Simulation summary

With vdW-DF, we obtain for CaPt3ZnAl [P2/m] a DOS within ~0.2 eV of E<sub>F</sub> of 0.354 states/eV per atom.